CaTl₂PbBr₆ (R3) / LDA (remark: doubtful) / electron effective mass: 1.05 electron masses